1. VGe2 (space group P6222), (0001) surface, 10.9 Å film: LDA near-Fermi-level density of states (DOS, window half-width ≈ 0.2 eV) 0.908 states/eV per atom, spin polarization around the Fermi energy -0.58 %, largest single-site spin moment (m_max) 0.906 Bohr magnetons
2. B2 cobalt monoaluminide, point defect Ru(Co), 25% Ru: PBE (remark: doubtful: the average over energy may be far from the value at the Fermi level itself, and can even change the other way) near-Fermi-level density of states (DOS, window half-width ≈ 0.4 eV) 0.369 states/eV per atom